DFT results

[r²SCAN+rVV10] Pca2₁ ZrO2 with Sc on 6.25% and Mo on 3.12% of the cation sites, 0 GPa, one Zr29Sc2MoO64 quasirandom supercell, spatially uniform +P to −P switching, tetragonal pathway: average relative displacement of anions and cations on polarization reversal = 0.568 Å, effective anion charge averaged over the switching path = -1.97 e
[r²SCAN+rVV10] polar orthorhombic (Pca21) Hf0.5Zr0.5O2 with Se on 6.25% of the anion sites, stress-free, one quasi-random Hf16Zr16O60Se4 cell, uniform polarization reversal with oxygen crossing the cation planes, through Pbcm: average relative displacement of anions and cations on polarization reversal = 0.541 Å, effective anion charge averaged over the switching path = -2.07 e
[r²SCAN+rVV10] wz-Al0.75Sc0.25N:Ca,Si with 2.08% Ca and 2.08% Si as percentages of all cation sites, stress-free, single Al34Sc12SiCaN48 special quasirandom structure, collective polarization reversal through the hexagonal-BN-like intermediate: average relative displacement of anions and cations on polarization reversal = 1.105 Å, effective anion charge averaged over the switching path = -3.00 e
[r²SCAN+rVV10] ZrO2:Zn (Pca2₁, 3.12% cation-site substitution, 1.56% of O sites vacant for charge balance), (001) thin film, in-plane biaxial strain +2%, one Zr31ZnO63 quasirandom supercell, homogeneous ferroelectric switching with the path passing through the tetragonal polymorph (remark: the tetragonal structure is no minimum here, so the path may pass by others): average relative displacement of anions and cations on polarization reversal = 0.484 Å, effective anion charge averaged over the switching path = -1.88 e
[r²SCAN+rVV10] Hf0.75Zr0.25O2:Al (Pca2₁, 6.25% cation-site substitution, 1.56% of O sites vacant for charge balance), 0 GPa, one Hf23Zr7Al2O63 quasirandom supercell, spatially uniform +P to −P switching, tetragonal pathway (remark: the tetragonal structure is distorted): average relative displacement of anions and cations on polarization reversal = 0.472 Å, effective anion charge averaged over the switching path = -1.95 e
[r²SCAN+rVV10] polar orthorhombic (Pca21) Hf0.5Zr0.5O2 with Ta on 12.5% of the cation sites and N on 6.25% of the anion sites, stress-free, one quasi-random Hf14Zr14Ta4O60N4 cell, uniform polarization reversal with the polar and spacer layers swapping roles: average relative displacement of anions and cations on polarization reversal = 0.574 Å, effective anion charge averaged over the switching path = -2.02 e
[r²SCAN+rVV10] Pca2₁ ZrO2, (101) film, biaxial strain ε = 0%, uniform switching, tetragonal pathway: average relative displacement of anions and cations on polarization reversal = 0.577 Å, effective anion charge averaged over the switching path = -1.97 e
[r²SCAN+rVV10] Hf0.5Zr0.5O2:Ba (Pca2₁, 3.12% cation-site substitution, 1.56% of O sites vacant for charge balance), (001) thin film, in-plane biaxial strain +1%, one Zr16Hf15BaO63 quasirandom supercell, homogeneous ferroelectric switching with the path passing through the tetragonal polymorph (remark: the tetragonal structure is distorted): average relative displacement of anions and cations on polarization reversal = 0.499 Å, effective anion charge averaged over the switching path = -1.93 e